Calculated properties

r2SCAN gives a neutral missing Cu atom (V_Cu) (site 3 of 4) in Cu8In3Sn in No. 156 (36-atom host supercell, chemical potentials taken from the elemental phases) an E_f of 0.69 eV. PET-OMat-S (machine-learned potential) predicts that a neutral missing Pb atom (V_Pb) (next to 5 Se and 1 Te) in Pb5CdSe3Te3 in No. 1 (24-atom host supercell, chemical potentials taken from the elemental phases) has an E_f of 1.75 eV. PET-OMat-S (machine-learned potential) predicts that a neutral missing Ni atom (V_Ni) (next to 10 Co and 2 Ni) in Co13Ni3 in No. 38 (supercell of 32 atoms, under nickel-rich conditions) has an E_f of 1.78 eV. r²SCAN+SOC predicts that a neutral H interstitial in Y5S6 in C2/m (33-atom cell, S-rich) (remark: doubtful: it includes the strain energy of another functional's geometry) has an E_f of 0.26 eV. rMS-RPBEl gives a neutral Be-on-Zn antisite defect (Be_Zn) in MgBeZn2O4 in No. 121 (40-atom host supercell, chemical potentials taken from the elemental phases) (remark: doubtful: it includes the strain energy of another functional's geometry) an E_f of -2.56 eV. SevenNet-0 (machine-learned potential) gives a neutral Al-on-Ni antisite in CaNi3Al2 in P6/mmm (36-atom cell, from the pure elements) an E_f of 0.02 eV. PET-OMat-S (machine-learned potential) gives a neutral interstitial B atom (B_i) in NbPt3 in No. 139 (supercell of 36 atoms, under platinum-rich conditions) an E_f of 1.10 eV. PET-OMAD-S (machine-learned potential) gives a neutral missing Rh atom (V_Rh) (site 4 of 4) in Rh7In3 in No. 2 (supercell of 30 atoms, under indium-rich conditions) an E_f of 0.97 eV. r2SCAN predicts that a neutral native Se interstitial (Se_i) in AgInSe2O8 in No. 12 (36-atom host supercell, chemical potentials taken from the elemental phases) has an E_f of 1.21 eV. PBEsol+D3 gives a neutral missing O atom (V_O) in tetragonal BiOCl (24-atom host supercell, chemical potentials taken from the elemental phases) (remark: doubtful: it includes the strain energy of another functional's geometry) an E_f of 3.93 eV. r2SCAN gives a neutral Pd-on-Nb antisite (8-fold site) in Ta5Nb4Pd in P4/mmm (40-atom cell, from the pure elements) an E_f of -1.06 eV. r2SCAN gives a neutral B interstitial in CrPd14Ga in P4/mmm (32-atom cell, from the pure elements) an E_f of -0.99 eV. LDA predicts that a neutral Te-on-Se antisite defect (Te_Se) (site 4 of 4) in TiMo3Se4Te4 in No. 156 (36-atom host supercell, chemical potentials taken from the elemental phases) (remark: doubtful: it includes the strain energy of another functional's geometry) has an E_f of 0.55 eV. r²SCAN+SOC predicts that a neutral Hf vacancy (site 2 of 4) in Hf4SSe6Te in P3m1 (36-atom cell, from the pure elements) (remark: doubtful: it includes the strain energy of another functional's geometry) has an E_f of 8.18 eV. mBEEF predicts that a neutral Te-on-Cd antisite defect (Te_Cd) (site 5 of 7) in Cd7STe6 in No. 160 (42-atom host supercell, chemical potentials taken from the elemental phases) (remark: doubtful: it includes the strain energy of another functional's geometry) has an E_f of 2.39 eV. r2SCAN gives a neutral Mo-on-Al antisite in WMo5Al2 in P-4m2 (32-atom cell, from the pure elements) an E_f of 1.91 eV.